{"formula": "tetragonal Zr5RuSb2", "sg": "I4/mcm", "xc": "r2SCAN meta-GGA", "ρλ along the worst axis [×10⁻¹⁶ Ω m²]": 24.5}
{"formula": "tetragonal Sr2IrZn3Ga4", "sg": "P-4m2", "xc": "r2SCAN meta-GGA", "average Bader volume of Sr [Å3]": 18.6, "average Bader volume of Ir [Å3]": 26.0, "average Bader volume of Zn [Å3]": 18.4, "average Bader volume of Ga [Å3]": 19.9}
{"formula": "Mn3Pt7", "sg": "C2/m", "xc": "r2SCAN meta-GGA", "plasma energy ħω_p [eV]": 3.29, "Fermi-surface rms average of vF [×10⁵ m/s]": 3.02, "ρ0λ product [×10⁻¹⁶ Ω m²]": 15.4, "smallest principal plasma frequency [eV]": 2.89, "Drude plasma energy (maximum over directions) [eV]": 3.48, "resistivity scaling figure of merit ρλ for the best axis [×10⁻¹⁶ Ω m²]": 13.3}
{"formula": "orthorhombic indium bismuthide (InBi)", "sg": "Immm", "xc": "r²SCAN+rVV10", "CIELAB lightness": 92, "a* value": -1, "b*": -2, "CIE 1976 a,b chroma": 2}
{"formula": "orthorhombic IrCuZn2", "sg": "Cmmm", "xc": "r2SCAN meta-GGA", "Ir 5d partial density of states at the Fermi level per eV per Ir atom": 0.38, "Cu 3d partial density of states at the Fermi level per eV per Cu atom": 0.047, "Zn 3d partial density of states at the Fermi level per eV per Zn atom": 0.013}
{"formula": "monoclinic Ag2HgGeTe2S2", "sg": "C2", "xc": "r²SCAN+SOC", "r²SCAN energy gap with spin-orbit interaction [eV]": 0.32}
{"formula": "CuMgPdF6", "sg": "P42nm", "xc": "r²SCAN+U", "volume [Å³ per atom]": 12}
{"formula": "triclinic C17H20F2N4O3S", "sg": "P1", "xc": "r²SCAN+rVV10", "number of electrons in occupied 2p states per C atom": 2.7, "normalized first moment of the occupied C 2p projected density of states about the VBM [eV]": -5.72, "number of electrons in occupied 1s states per H atom": 0.7, "normalized first moment of the occupied H 1s projected density of states about the VBM [eV]": -6.13, "number of electrons in occupied 2p states per O atom": 4.6, "normalized first moment of the occupied O 2p projected density of states about the VBM [eV]": -4.58}
{"formula": "orthorhombic Pt3Zn5", "sg": "Cmmm", "xc": "r2SCAN meta-GGA", "stiffness coefficient c44 [GPa]": 41.5, "stiffness coefficient c55 [GPa]": 87.6, "stiffness coefficient c66 [GPa]": 74.1}
{"formula": "Ca3Ni4Si4", "sg": "I-43m", "xc": "r2SCAN meta-GGA", "reflectance at 450 nm [%]": 39, "reflectance at 550 nm [%]": 54, "reflectance at 633 nm [%]": 56, "reflectance at 650 nm [%]": 56}
{"formula": "monoclinic SrCa2PbCl8", "sg": "P2/m", "xc": "HSE06 hybrid DFT", "calculated band gap [eV]": 5.4}
{"formula": "trigonal K3NiOs2O9", "sg": "P-3m1", "xc": "r²SCAN+U", "volume [Å³ per atom]": 12}
{"formula": "monoclinic Cr2VSe4", "sg": "C2/m", "xc": "HSE06 hybrid DFT", "calculated minimum direct band gap [eV]": 1.42}
{"formula": "tetragonal ScCoNiSi2", "sg": "I-4m2", "xc": "r2SCAN meta-GGA", "bare Drude plasma energy [eV]": 4.96, "minimum unscreened ħω_p over polarizations [eV]": 4.34, "energy of the lowest plasmon mode [eV]": 18.41, "plasmonic quality factor −ε1/ε2 at 633 nm": 0.15, "solar absorptance at zero transmittance [%]": 45, "luminous transmittance T_lum for a 10 nm thin film [%]": 40}
{"formula": "rhombohedral Sc3Ni8Sb", "sg": "R3m", "xc": "r2SCAN meta-GGA", "number of electrons in occupied 5p states per Sb atom": 3.7, "centroid of the occupied Sb 5p PDOS (EF = 0) [eV]": -4.64}
{"formula": "monoclinic manganese(III) metaphosphate (MnP3O9)", "sg": "Cc", "xc": "HSE06 hybrid DFT", "calculated band gap [eV]": 3.5}